crystal; space group; functional; result; experiment
Y2Sc2Pb2C; I4/mmm; HSE06 with spin-orbit coupling; "band gap by HSE06 with spin-orbit coupling 0.00 eV; topological band gap by HSE06 0.00 eV"; -
HgCl2; Pnma; r2SCAN, of the electrons alone, at long wavelengths; "birefringence 0.243; refractive index 1.913"; refractive index 1.859 (orthorhombic, at 589 nm)